We ran r2SCAN meta-GGA on orthorhombic Au6CuLa8Li (space group #42) and found that its atomic volume is 27.5 A^3/atom.
We ran DFT (PBEsol) on hexagonal Al3CoCuHf3Rh (space group #174) and found that its atomic volume is 15.8 A^3/atom.
We ran HSE06+D3 on monoclinic ordered Hf0.8Zr0.2Se2 (space group #12) and found that its atomic volume is 25.6 A^3/atom.
We ran r2SCAN meta-GGA on monoclinic Co4Ni2Pd (space group #8) and found that its atomic volume is 11.4 A^3/atom.